{"compound": "cubic NbN", "space_group": "Fm3̄m", "system": "under equibiaxial tensile strain in the (110) plane, relaxed along the normal", "method": "DFT (r2SCAN)", "remark": "in r2SCAN the structure is unstable, or nearly so, even before it's strained", "in-plane normal stress in the [001] direction at the highest stress (tensile positive, compressive negative) [GPa]": 43.8, "in-plane normal stress component orthogonal to [001] at the stress maximum (positive if tensile) [GPa]": 73.1, "shortest Nb–N bond length at peak stress among bonds present in the unstrained crystal [Å]": 2.38, "maximum Nb–N bond length at peak stress (bonds as defined in the unstrained crystal) [Å]": 2.78}